1. regular Hf-O bond in the interfacial region of orthorhombic HfO<sub>2</sub>(100) on amorphous SiO<sub>2</sub>, 0.6 Å into the orthorhombic HfO2 from interface 1, total charge 0, reaction: Hf-O + H2O → Hf-OH + H-O: HISS (remark: one path at one site in one model; not checked against measurements) ΔE<sub>IS</sub> vs. neutral site + H<sub>2</sub>O(g) -0.60 eV, final-state energy, E<sub>FS</sub>, with the bare neutral site and H<sub>2</sub>O in the gas phase as the energy zero -0.54 eV
2. non-defective Si-O bond near the SiO<sub>2</sub>-on-4H-SiC interface (polar faces, model 4), 1.4 Å into the amorphous SiO2 from interface 1, the Si face, (0001), of 4H-SiC against SiO2, total charge 0, reaction: Si-O + H2O → Si-OH + H-O: HSE06 (remark: one path at one site in one model; not checked against measurements) ΔE<sub>IS</sub> vs. neutral site + H<sub>2</sub>O(g) -0.01 eV, TS energy referenced to the separated reactants, neutral site and gas-phase H<sub>2</sub>O 1.50 eV, final-state energy, E<sub>FS</sub>, with the bare neutral site and H<sub>2</sub>O in the gas phase as the energy zero 0.86 eV
3. an O vacancy near the interface of Al-doped HfO2/SiO2 on Si(001), 0.8 Å into the amorphous SiO2 from interface 2, the first interface of SiO2 with HfO2, total charge 0, reaction: Si-Si + H2O → Si-OH + H-Si: r²SCAN (remark: one path at one site in one model; an end point may not be fully relaxed; not checked against measurements) ΔE<sub>IS</sub> vs. neutral site + H<sub>2</sub>O(g) 0.07 eV, TS energy referenced to the separated reactants, neutral site and gas-phase H<sub>2</sub>O 1.63 eV, final-state energy, E<sub>FS</sub>, with the bare neutral site and H<sub>2</sub>O in the gas phase as the energy zero -1.23 eV